1. dimerized Ge(100) (2×1) with a single Cl chemisorbed on every dimer atom, recoil ejection of Ge from the surface, Ge kicked along the outward surface normal with 10.42 eV, bonded by 4 Ge-Ge bonds, 3.28 Å beneath the topmost atom, 1.28 nm² supercell, T = 0 K, single trajectory: r²SCAN molecular dynamics sphere-integrated magnetic moment on the Ge after 283.16 fs 0.68 μ_B
2. H interstitial near the Al2SiO5/GaN(0001) interface, 1.8 Å into amorphous Al2SiO5 from interface 1 (Ga face, (0001), of GaN against Al2SiO5), bonded to 1 O at charge +1 and to 1 Si at charge -1, EF at the GaN VBM, vs. H2 molecules: DFT (r2SCAN) (remark: one site in one model; the H stays a proton, with its electrons on the stack's own atoms; not checked against measurements) defect formation energy in charge state 0 1.94 eV
3. the reaction MoO2(acac)2* → MoO2(CH3C(O)CC(CH3)O)(acac)* + H* on Mo(110) precovered with 9.1 CO per nm², 1.75 nm² cell, acac: acetylacetonate: r²SCAN+rVV10//rev-vdW-DF2 (remark: the same calculation in rev-vdW-DF2 missed its lab check on clean surfaces' barriers) activation barrier relative to the adsorbed reactant 0.84 eV, ETS − E(gas-phase reactant) -3.55 eV, change in apparent activation energy relative to the clean surface, both measured from the gas phase 2.44 eV
4. 4H-SiC (P63mc), S on C's site next to Ti on Si's site, in its lowest form at each charge: DFT (r2SCAN) (remark: not checked against measurements) (2+/+) double donor level above the valence band 1.62 eV, pressure dependence of the (+2/+1) level above EV, d(ET − EV)/dP 6 meV/GPa, pressure coefficient of the depth of the (+2/+1) charge transition level below the conduction band edge -4 meV/GPa